regular Hf-O bond near the a-HfO2/a-InGaZn4O7 interface, 0.9 Å into the amorphous HfO2 from interface 1, total charge 0, reaction: Hf-O + H2 → Hf-H + H-O
functional: RPBE
remark: one path at one site in one model; an end point may not be fully relaxed; the path dips below its start; not checked against measurements
E_IS relative to neutral site + H2(g): 2.05 eV

a regular B-N bond near the interface of h-BN on monolayer WSe2, 1.9 Å into the h-BN from interface 1, total charge 0, reaction: among the atoms of B-N + H2, a step that breaks H-H and forms B-H and N-H
functional: r2SCAN+rVV10
remark: one path at one site in one model; may include a change elsewhere in the stack; not checked against measurements
E_IS relative to neutral site + H2(g): 1.28 eV
energy of the final state with respect to the neutral site plus free H2: 2.63 eV

O vacancy near the interface of HfO2/SiO2 on Si(110), 0.5 Å into the amorphous SiO2 from interface 1, the upper (110) face of Si against SiO2, total charge 0, reaction: Si-Si + H2 → Si-H + H-Si
functional: HSE06
remark: one path at one site in one model; not checked against measurements
E_IS relative to neutral site + H2(g): 0.81 eV
TS energy referenced to the separated reactants, neutral site and gas-phase H2: 2.08 eV
energy of the final state with respect to the neutral site plus free H2: 0.11 eV

regular Al-O bond near the interface of Al2O3 on Al0.25Ga0.75N(0001), 1.6 Å into the amorphous Al2O3 from interface 1, the Ga face, (0001), of Al0.25Ga0.75N against Al2O3, total charge 0, reaction: Al-O + H2 → Al-H + H-O
functional: HISS
remark: one path at one site in one model; not checked against measurements
E_IS relative to neutral site + H2(g): 1.78 eV
TS energy referenced to the separated reactants, neutral site and gas-phase H2: 2.11 eV
energy of the final state with respect to the neutral site plus free H2: 2.05 eV

regular Si-O bond near the interface of monoclinic HfO2(001) on amorphous SiO2, 0.6 Å into the amorphous SiO2 from interface 1, total charge 0, reaction: Si-O + H2 → Si-H + H-O
functional: RPBE
remark: one path at one site in one model; the bonds that change differ from those named; may include a change elsewhere in the stack; not checked against measurements
E_IS relative to neutral site + H2(g): 0.14 eV
energy of the final state with respect to the neutral site plus free H2: 1.63 eV

an O vacancy near the interface of Hf0.5Zr0.5O2/SiO2 on Si(001), 0.1 Å into the amorphous Hf0.5Zr0.5O2 from interface 2, the first interface of SiO2 with Hf0.5Zr0.5O2, total charge 0, reaction: the O vacancy + H2 → 2 H on its cations
functional: r²SCAN
remark: one path at one site in one model; not checked against measurements
E_IS relative to neutral site + H2(g): 1.10 eV
TS energy referenced to the separated reactants, neutral site and gas-phase H2: 1.23 eV
energy of the final state with respect to the neutral site plus free H2: -0.59 eV

an O vacancy near the interface of amorphous Al2O3 on ZnO(11-20), 0.5 Å into the ZnO from interface 1, total charge 0, reaction: the O vacancy + H2 → 2 H on its cations
functional: HISS
remark: one path at one site in one model; the H2 is bound to the site; not checked against measurements
E_IS relative to neutral site + H2(g): 0.57 eV
TS energy referenced to the separated reactants, neutral site and gas-phase H2: 1.35 eV
energy of the final state with respect to the neutral site plus free H2: -0.24 eV

regular Si-O bond near the a-ZrO2/a-SiO2 interface, 1.4 Å into the amorphous SiO2 from interface 1, total charge 0, reaction: Si-O + H2 → Si-H + H-O
functional: HSE06
remark: one path at one site in one model; not checked against measurements
E_IS relative to neutral site + H2(g): 0.08 eV
TS energy referenced to the separated reactants, neutral site and gas-phase H2: 4.08 eV

regular Al-O bond near the a-ZrO2/a-Al2O3 interface, 1.0 Å into the amorphous Al2O3 from interface 1, total charge 0, reaction: Al-O + H2 → Al-H + H-O
functional: r2SCAN+rVV10
remark: one path at one site in one model; not checked against measurements
E_IS relative to neutral site + H2(g): 1.68 eV
TS energy referenced to the separated reactants, neutral site and gas-phase H2: 2.01 eV
energy of the final state with respect to the neutral site plus free H2: 1.75 eV

V_O near the orthorhombic Hf0.5Zr0.5O2(100)/amorphous SiO2 interface, 1.8 Å into the amorphous SiO2 from interface 1, total charge 0, reaction: Si-Si + H2 → Si-H + H-Si
functional: r²SCAN
remark: one path at one site in one model; not checked against measurements
E_IS relative to neutral site + H2(g): 0.15 eV
TS energy referenced to the separated reactants, neutral site and gas-phase H2: 2.49 eV

regular As-As bond near the Al2O3/As-terminated In0.5Ga0.5As(001) interface, 1.2 Å into the In0.5Ga0.5As from interface 1, the upper As-terminated (001) face of In0.5Ga0.5As against Al2O3, total charge 0, reaction: among the atoms of As-As + H2, a step that breaks As-As and H-H and forms As-H and As-H
functional: HISS
remark: one path at one site in one model; not checked against measurements
E_IS relative to neutral site + H2(g): 0.18 eV
energy of the final state with respect to the neutral site plus free H2: 0.51 eV

oxygen vacancy near the a-Al2O3/a-InGa3Zn2O8 interface, 4.9 Å into the amorphous InGa3Zn2O8 from interface 1, total charge 0, reaction: the O vacancy + H2 → 2 H on its cations
functional: r2SCAN+rVV10
remark: one path at one site in one model; not checked against measurements
E_IS relative to neutral site + H2(g): 0.19 eV
TS energy referenced to the separated reactants, neutral site and gas-phase H2: 1.01 eV
energy of the final state with respect to the neutral site plus free H2: -0.04 eV

an O vacancy near the interface of amorphous SiO2 on amorphous InGaZnO4, 3.1 Å into the amorphous InGaZnO4 from interface 2, total charge 0, reaction: the O vacancy + H2 → 2 H on its cations
functional: HISS
remark: one path at one site in one model; an end point may not be fully relaxed; the path dips below its start; the reactants have a lower arrangement; not checked against measurements
E_IS relative to neutral site + H2(g): 1.27 eV

O vacancy near the interface between amorphous HfO2 and monolayer WSe2, HfO2 on top, 2.0 Å into the amorphous HfO2 from interface 1, total charge 0, reaction: the O vacancy + H2 → 2 H on its cations
functional: HSE06+D3(BJ)
remark: one path at one site in one model; the start was held apart, and is no minimum; the H2 is bound to the site; not checked against measurements
E_IS relative to neutral site + H2(g): -0.19 eV

oxygen vacancy near the a-HfO2/a-InGaZnO4 interface, 1.5 Å into the amorphous HfO2 from interface 2, total charge 0, reaction: the O vacancy + H2 → 2 H on its cations
functional: HSE06
remark: one path at one site in one model; the reactants have a lower arrangement; not checked against measurements
E_IS relative to neutral site + H2(g): 0.80 eV

an O vacancy near the interface of Si4O5N2 on Si(001), 0.8 Å into the amorphous Si4O5N2 from interface 1, total charge 0, reaction: among the atoms of Si-Si + H2, a step that breaks H-H and forms Si-H and Si-H
functional: r²SCAN
remark: one path at one site in one model; not checked against measurements
E_IS relative to neutral site + H2(g): 0.39 eV
energy of the final state with respect to the neutral site plus free H2: -1.68 eV

an O vacancy near the interface of SiO2 on Si0.75Ge0.25(001) strained to Si, 0.9 Å into the Si0.75Ge0.25 from interface 1, total charge 0, reaction: Si-Si + H2 → Si-H + H-Si
functional: r2SCAN+rVV10
remark: one path at one site in one model; the reactants have a lower arrangement; not checked against measurements
E_IS relative to neutral site + H2(g): 0.09 eV

an O vacancy near the interface of amorphous HfO2 on amorphous Al2O3, 0.9 Å into the amorphous Al2O3 from interface 1, total charge 0, reaction: the O vacancy + H2 → 2 H on its cations
functional: RPBE
remark: one path at one site in one model; not checked against measurements
E_IS relative to neutral site + H2(g): 1.11 eV
TS energy referenced to the separated reactants, neutral site and gas-phase H2: 1.32 eV

regular In–O bond near the amorphous Al2O3/bixbyite In2O3(001) heterojunction, 0.3 Å into the amorphous Al2O3 from interface 1, total charge 0, reaction: In-O + H2 → In-H + H-O
functional: r²SCAN
remark: one path at one site in one model; the bonds that change differ from those named; not checked against measurements
E_IS relative to neutral site + H2(g): 1.05 eV
TS energy referenced to the separated reactants, neutral site and gas-phase H2: 1.28 eV

regular Si-O bond near the interface of SiO2 on Si(001), 0.7 Å into the amorphous SiO2 from interface 1, total charge 0, reaction: among the atoms of Si-O + H2, a step that breaks H-H and forms Si-H and O-H
functional: HISS
remark: one path at one site in one model; not checked against measurements
E_IS relative to neutral site + H2(g): 0.30 eV
energy of the final state with respect to the neutral site plus free H2: 2.03 eV

regular Si-N bond near the interface of Si2N2O on Si(001), 2.2 Å into the amorphous Si2N2O from interface 1, total charge 0, reaction: Si-N + H2 → Si-H + H-N
functional: RPBE
remark: one path at one site in one model; not checked against measurements
E_IS relative to neutral site + H2(g): 1.05 eV
TS energy referenced to the separated reactants, neutral site and gas-phase H2: 1.95 eV
energy of the final state with respect to the neutral site plus free H2: 0.46 eV

a regular Ga-O bond near the interface of Al2O3 on GaN(0001), 0.1 Å into the amorphous Al2O3 from interface 1, the Ga face, (0001), of GaN against Al2O3, total charge 0, reaction: Ga-O + H2 → Ga-H + H-O
functional: HSE06
remark: one path at one site in one model; not checked against measurements
E_IS relative to neutral site + H2(g): 0.93 eV
TS energy referenced to the separated reactants, neutral site and gas-phase H2: 1.76 eV
energy of the final state with respect to the neutral site plus free H2: 1.41 eV

oxygen vacancy near the a-Al2O3/a-SiO2 interface, 1.2 Å into the amorphous Al2O3 from interface 1, total charge 0, reaction: the O vacancy + H2 → 2 H on its cations
functional: HSE06
remark: one path at one site in one model; not checked against measurements
E_IS relative to neutral site + H2(g): 1.28 eV
TS energy referenced to the separated reactants, neutral site and gas-phase H2: 1.60 eV
energy of the final state with respect to the neutral site plus free H2: -1.08 eV

regular Si-O bond near the interface of HfO2/SiO2 on Si0.75Ge0.25(001) strained to Si, 0.5 Å into the amorphous SiO2 from interface 1, the upper (001) face of Si0.75Ge0.25 against SiO2, total charge 0, reaction: Si-O + H2 → Si-H + H-O
functional: r²SCAN
remark: one path at one site in one model; may include a change elsewhere in the stack; the reactants have a lower arrangement; not checked against measurements
E_IS relative to neutral site + H2(g): 0.09 eV